hybrid DFT (HSE06) predicts that the (P_Si–V_O) defect complex in quartz (SiO₂) (P3₂21, no. 154) (charge 0, spin 1/2, about C1 symmetry, nucleus: O with 1 P at 1.60 Å and 1 Si at 1.63 Å, 3.13 Å from the atom with the most spin) has an isotropic ¹⁷O hyperfine coupling a of 8.80 MHz, an axial ¹⁷O hyperfine coupling b (A∥ = a + 2b) of -3.22 MHz, a quadrupole coupling eQVzz/h of ¹⁷O of -7.37 MHz, a field-gradient asymmetry η of 0.29, a net spin on the atom (in its Voronoi cell) of 0.014 electrons and a net s spin on the atom (in its PAW sphere) of -0.001 electrons. DD-PBE0 on HSE06 geometries gives F on O's site in HfO2 (Pca21) (charge 0, spin 1/2, on the O site with 3 Hf at a mean 2.10 Å, about C1 symmetry, nucleus: O with 4 Hf at 2.12 to 2.21 Å, 2.14 Å from the atom with the most spin) (remark: this charge is never the stable one; the electron may be partly the host's own) an isotropic ¹⁷O hyperfine coupling a of -9.37 MHz, an axial ¹⁷O hyperfine coupling b (A∥ = a + 2b) of -7.31 MHz, a quadrupole coupling eQVzz/h of ¹⁷O of 0.80 MHz and a net spin on the atom (in its Voronoi cell) of 0.095 electrons. r2SCAN on HSE06 geometries predicts that the (C_Al–V_Al) defect complex in sapphire (Al₂O₃) (charge +3, spin 5/2, about C1 symmetry, nucleus: O with 4 Al at 1.86 to 2.07 Å, 2.46 Å from the atom with the most spin) (remark: in a test radical the isotropic part was over 25% off the all-electron value) has an isotropic ¹⁷O hyperfine coupling a of -5.59 MHz and an axial ¹⁷O hyperfine coupling b (A∥ = a + 2b) of -5.69 MHz.